First-principles data

Formula & System & Method & Remark & Nuclear quadrupole coupling constant C_Q of ¹⁷O [MHz] \\
\hline
low-density amorphous InGaZnO4 (4.75 g/cm³) & O atom (bonded to 1 In, 1 Ga and 1 Zn; 3.05 Å from the defect) at interstitial H (charge -1; as H on metal; nearest metals Zn at 1.6 Å, In at 2.5 Å, Zn at 2.7 Å, Zn at 3.0 Å and In at 3.1 Å) & HSE06 on r²SCAN geometries & such values missed their lab check; a learned potential made the glass; usually not the lowest form at this charge; includes a lasting rearrangement of the glass & 4.57 \\